| Crystal | Space group | Case | Functional | Remark | Highest-frequency Γ mode without LO–TO splitting [1/cm] |
|---|---|---|---|---|---|
| LiSr2AgO4 | P4/mmm | uniaxially strained by +3% along [001], zero transverse strain | HSEsol | without LO-TO splitting | 623 |
| Hg2GeSiSb4 | I-4 | - | MACE-MPA-0 (machine-learned potential) | without LO-TO splitting | 268 |
| HfCoNiSi3 | R3m | biaxially strained by -1% in the (0001) plane | PBEsol | without LO-TO splitting | 357 |
| PtCu3 | Pm-3m | uniaxially strained by +3% along [110], zero transverse strain | BLYP | without LO-TO splitting | 192 |